Task: estimate the RPBE//rev-vdW-DF2 result for SiH4 on NbSi2(10-12) with Si termination and an Br precoverage of 6.5 per nm² (slab cell with a surface area of 1.53 nm²) (remark: the same calculation in rev-vdW-DF2 missed its lab check on clean surfaces; the surface itself rearranges).
Answer: surface binding energy of the adsorbate, E_b (negative if bound) 0.13 eV